DFT results

With r²SCAN, we obtain for the (100) face of V₁₀Mn in C2/m (film thickness 13.7 Å) a DOS within ~0.2 eV of EF of 1.303 states/eV per atom.
With r²SCAN, we obtain for a (100) film of Sr2Pd2Ga (about 10 Å thick (on the ordered crystal's own axes), with Ca for the outermost Sr) a DOS within ~0.2 eV of EF of 0.498 states/eV per atom.
With r²SCAN+rVV10, we obtain for the (010) surface of La3GeS2 in Immm (8.9 Å film) a DOS within ~0.2 eV of EF of 0.362 states/eV per atom.
With r²SCAN+SOC, we obtain for Ti₃WAl₂C₂ in P3m1 a DOS within ~0.2 eV of EF of 0.351 states/eV per atom.
With LDA, we obtain for the (110) face of RuPdGa₂ in P4/mmm (film thickness 10.8 Å) (remark: doubtful) a DOS within ~0.2 eV of EF of 0.467 states/eV per atom.
Calculations on LaPdAuSn2 in P21/m with r²SCAN+D3(BJ)-ATM yield a DOS within ~0.2 eV of EF of 0.396 states/eV per atom.
Calculations on the (100) face of D022 NbAl₃ (film thickness 5.7 Å) with vdW-DF-cx yield a DOS within ~0.2 eV of EF of 0.675 states/eV per atom.
With r²SCAN+SOC, we obtain for the (0001) face of Sc₃Ga in P6₃/mmc (film thickness 9.8 Å) a DOS within ~0.2 eV of EF of 1.439 states/eV per atom.
With rev-vdW-DF2, we obtain for ordered Si₀.₅Sn₀.₅ in Fmmm a DOS within ~0.2 eV of EF of 0.089 states/eV per atom.
With HSE06, we obtain for Nb₃WCN₃ in P3m1 a DOS within ~0.2 eV of EF of 0.075 states/eV per atom.
With HISS+SOC, we obtain for a (11-20) film of SrPtAs (about 11 Å thick (on the ordered crystal's own axes), with Na for the outermost Sr) a DOS within ~0.2 eV of EF of 0.450 states/eV per atom.
With r²SCAN, we obtain for the (100) face of Ta₄CoSi in I422 (film thickness 9.2 Å) a DOS within ~0.2 eV of EF of 0.784 states/eV per atom.
With mBEEF, we obtain for the (110) face of MgZr₂Pt in P4mm (film thickness 9.4 Å) a DOS within ~0.2 eV of EF of 0.807 states/eV per atom.
With r²SCAN, we obtain for the (112̄0) face of In₂CoNiSb₂ in R3m (film thickness 4.3 Å) a DOS within ~0.2 eV of EF of 0.625 states/eV per atom.
With r²SCAN, we obtain for the (001) face of Pt₂AuAg₈ in C2/m (film thickness 6.1 Å) a DOS within ~0.2 eV of EF of 0.300 states/eV per atom.
Calculations on the (001) face of RhPt₂Pd₈ in C2/m (film thickness 17.7 Å) with PBEsol yield a DOS within ~0.2 eV of EF of 1.982 states/eV per atom.
Calculations on the (101̄0) face of ReB2-type WB₂ (film thickness 7.6 Å) with r²SCAN yield a DOS within ~0.2 eV of EF of 0.275 states/eV per atom.
Calculations on the (101̄0) face of Ru₅Ni in R32 (film thickness 4.0 Å) with PBEsol yield a DOS within ~0.2 eV of EF of 1.516 states/eV per atom.
With optB88-vdW, we obtain for a (001) film of La2Ni3Si2 (about 12 Å thick (on the ordered crystal's own axes), with Pd for the outermost Ni) a DOS within ~0.2 eV of EF of 0.648 states/eV per atom.
With PBEsol, we obtain for the (112̄0) face of MgLa₂VO₆ in R3̄ (film thickness 8.3 Å) a DOS within ~0.2 eV of EF of 0.336 states/eV per atom and a spin polarization around the Fermi energy of 100 %.
Measurements on MnPt3 (Cu3Au type, Pm-3m) find an ordered moment of 3.6 μB (for Mn, 77 K, neutron diffraction and magnetization). With HSE06, we obtain for MnPt3 in P63/mmc a DOS within ~0.2 eV of EF of 0.456 states/eV per atom, a spin polarization around the Fermi energy of -5.64 % and a maximum spin magnetic moment on a single atom of 4.292 μB.
With PBEsol, we obtain for the (0001) surface of Fe3Pt in R-3m (3.4 Å film) a DOS within ~0.2 eV of EF of 1.058 states/eV per atom, a spin polarization around the Fermi energy of -62.94 % and a maximum spin magnetic moment on a single atom of 2.966 μB.
Calculations on the (110) face of TiAuAl in I4mm (film thickness 6.2 Å) with PBEsol yield a DOS within ~0.2 eV of EF of 0.965 states/eV per atom.
With HSE06, we obtain for the (110) face of Pd₄Cu in I4/mmm (film thickness 3.9 Å) (remark: doubtful) a DOS within ~0.2 eV of EF of 0.700 states/eV per atom.